Within PET-OMat-S (machine-learned potential), substitutional Ca on the Mg site (13-fold site) in Ga1 Mg2 [P-62m] (1 of 18 replaced) is found to have an energy of substitution of -0.5 eV.